DFT results

Hf5SiN8 (R-3m) (at 15 GPa) was studied in PBEsol, where its change in volume equals -5.724 %.